{"formula": "ScAlO3", "sg": "R-3, no. 148", "xc": "DFT-r2SCAN", "net moment [μB per atom]": 0.00}
{"formula": "Y2Zr4C3N3", "sg": "P21/m", "xc": "DFT-r2SCAN", "density [g/cm³]": 6.40, "energy above competing phases [meV/atom]": 46, "cohesive energy [eV/atom]": 7.15, "states at Fermi level [per eV per atom]": 0.14}
{"formula": "NaGaO2", "sg": "Pnma, no. 62", "xc": "r2SCAN+rVV10", "energy of formation [eV per atom]": -1.98}
{"formula": "CsBaBi2Nb3O12", "sg": "Cm, no. 8", "xc": "DFT-r2SCAN", "density [g/cm³]": 6.35, "energy above competing phases [meV/atom]": 84, "cohesive energy [eV/atom]": 5.65}